DFT results

DD-r2SCAN + one-dimensional multiphonon theory with HSE06 coupling gives a nitrogen vacancy in aluminum nitride (spin magnetic moments of 0 and 1 μB in charge states +3 and +2, respectively) (remark: the repulsion is overstated; such values missed their lab check badly, and real capture can be far faster) a direct multiphonon capture cross-section at 300 K (hole capture at charge +2) of 1.4e-22 cm².

r2SCAN + one-dimensional multiphonon theory with HSE06 coupling predicts that the iridium interstitial in gallium(III) nitride (spin state with total moment 0 μB for defect charge +3 and 1 μB for defect charge +2, metastable form of the defect at charge +2) (remark: one charge is never the lowest (negative U); the carrier changes its orbital on the way; from an extrapolated curve; other routes probably dominate; such values missed their lab check badly, and real capture can be far faster) has a direct multiphonon capture cross-section at 300 K (electron capture at charge +3) of 3.4e-15 cm².

HISS + one-dimensional multiphonon theory with HSE06 coupling gives bismuth replacing silicon in beta-silicon nitride (spin magnetic moments of 0 and 1 μB in charge states -1 and -2, respectively) (remark: it has rearranged away from the named sites; other routes probably dominate; such values missed their lab check badly, and real capture can be far faster) a direct multiphonon capture cross-section at 300 K (electron capture at charge -1) of 1.9e-20 cm².

HSE06 + one-dimensional multiphonon theory gives a vacancy of Hf in monoclinic HfO2 [P21/c] (net spin 0 μB at charge 0 and 1 μB at charge -1) (remark: a lower electronic state was found; the carrier changes its orbital on the way; one vibration describes it poorly; the host also self-traps holes; other routes probably dominate; such values missed their lab check badly, and real capture can be far faster) a direct multiphonon capture cross-section at 300 K (hole capture at charge -1) of 3.6e-15 cm², a direct multiphonon capture cross-section at 150 K (hole capture at charge -1) of 4.6e-15 cm², a direct multiphonon capture cross-section at 450 K (hole capture at charge -1) of 3.2e-15 cm², a direct multiphonon capture coefficient at 300 K (hole capture at charge -1) of 2.4e-08 cm³/s and an activation energy of the capture cross-section near 300 K (hole capture at charge -1) of -0.01 eV.

HSE06 + one-dimensional multiphonon theory predicts that Sn on Ga's site next to a vacancy of O in InGaZnO4 [P2/m] (with its cations ordered, on the O site with 2 Ga + 2 Zn neighbours at a mean 1.99 Å, net spin 0 μB at charge +3 and 1 μB at charge +2, in a metastable form at charge +3) (remark: one charge is never the lowest (negative U); the pair isn't bound at some charges; other routes probably dominate; the repulsion is overstated; such values missed their lab check badly, and real capture can be far faster) has a direct multiphonon capture cross-section at 300 K (hole capture at charge +2) of 2e-23 cm², a direct multiphonon capture cross-section at 450 K (hole capture at charge +2) of 1.4e-22 cm², a direct multiphonon capture coefficient at 300 K (hole capture at charge +2) of 1.6e-16 cm³/s and an activation energy of the capture cross-section near 300 K (hole capture at charge +2) of 0.14 eV.

DD-r2SCAN + one-dimensional multiphonon theory with HSE06 coupling predicts that interstitial Y in diamond cubic Si [Fd-3m] (net spin 0 μB at charge +3 and 1 μB at charge +2) (remark: other routes probably dominate; such values missed their lab check badly, and real capture can be far faster) has a direct multiphonon capture cross-section at 300 K (hole capture at charge +2) of 1.8e-19 cm².

r2SCAN + one-dimensional multiphonon theory with HSE06 coupling predicts that the hydrogen interstitial in 4H-silicon carbide [P6$_{3}$mc, no. 186] (spin state with total moment 1 μB for defect charge 0 and 0 μB for defect charge -1, metastable form of the defect at charge -1) (remark: one charge is never the lowest (negative U); from an extrapolated curve; other routes probably dominate; such values missed their lab check badly, and real capture can be far faster) has a direct multiphonon capture cross-section at 300 K (hole capture at charge -1) of 3.1e-18 cm².

DD-r2SCAN + one-dimensional multiphonon theory with HSE06 coupling gives an oxygen interstitial in α-aluminum oxide (spin magnetic moments of 1 and 0 μB in charge states +1 and 0, respectively) (remark: the carrier changes its orbital on the way; from an extrapolated curve; near or past the s-wave limit, so it only shows fast capture; depends on where the coupling is taken; such values missed their lab check badly, and real capture can be far faster) a direct multiphonon capture cross-section at 300 K (hole capture at charge 0) of 4.5e-14 cm².

DD-r2SCAN + one-dimensional multiphonon theory with HSE06 coupling predicts that interstitial Si in alpha-quartz SiO2 [P3221] (net spin 0 μB at charge +2 and 1 μB at charge +1, in a metastable form at charge +1) (remark: one vibration describes it poorly; other routes probably dominate; depends on where the coupling is taken; such values missed their lab check badly, and real capture can be far faster) has a direct multiphonon capture cross-section at 300 K (electron capture at charge +2) of 1.3e-20 cm².

r2SCAN + one-dimensional multiphonon theory with HSE06 coupling gives a lattice vacancy in germanium (spin magnetic moments of 1 and 0 μB in charge states -3 and -4, respectively) (remark: one charge would lose its carrier to a band; the carrier changes its orbital on the way; depends on the cell's size; from an extrapolated curve; depends on where the coupling is taken; such values missed their lab check badly, and real capture can be far faster) a direct multiphonon capture cross-section at 300 K (electron capture at charge -3) of 1.2e-22 cm².

r2SCAN + one-dimensional multiphonon theory with HSE06 coupling predicts that a vacancy of B in cubic BAs [F-43m] (net spin 3 μB at charge 0 and 2 μB at charge -1) (remark: the spin is unsure; from an extrapolated curve; other routes probably dominate; such values missed their lab check badly, and real capture can be far faster) has a direct multiphonon capture cross-section at 300 K (hole capture at charge -1) of 1.5e-16 cm².

HISS + one-dimensional multiphonon theory with HSE06 coupling gives a nitrogen vacancy in sinoite (disilicon dinitride oxide) (spin magnetic moments of 0 and 1 μB in charge states +1 and 0, respectively) (remark: the same atoms are lower as another defect; depends on where the coupling is taken; such values missed their lab check badly, and real capture can be far faster) a direct multiphonon capture cross-section at 300 K (hole capture at charge 0) of 1.5e-23 cm².